Computed values

We ran r2SCAN on an O atom (bonded to 1 In, 1 Ga and 2 Zn; 2.57 Å from the defect) at interstitial H (charge -1; as H on metal; nearest metals Ga at 1.5 Å, Zn at 2.7 Å, Ga at 2.8 Å, Ga at 3.0 Å and In at 3.0 Å) in low-density amorphous InGaZnO₄ (5.24 g/cm³) (remark: not checked against measurements; a learned potential made the glass; usually not the lowest form at this charge; without the cell's charged background, about 0.2 eV higher per unit of positive charge; with the core hole its sign may differ) and found that its ΔEB(O 1s, initial state) with respect to the pristine-film O average is -0.57 eV and its O 1s binding energy shift in the initial-state approximation, relative to the same atom without the defect is -0.12 eV.